Simulation summary

1. wurtzite GaN in P63mc, As on N's site next to As on N's site, charge +1, spin 1/2, about Cs symmetry, nucleus: Ga with 4 N at 1.93 to 1.95 Å, 5.05 Å from the atom with the most spin, mean of 2 alike: HSE06 e²qQ/h for ⁶⁹Ga -5.92 MHz, η$_{EFG}$ 0.50, net spin within the atom's Voronoi cell 0.005 electrons, s-projected spin magnetization within the atom's PAW sphere 0.001 electrons, atomic p spin population ρ$_{p}$ (PAW sphere) 0.004 electrons, N$_{d}$↑ − N$_{d}$↓ in the atom's PAW sphere 0.002 electrons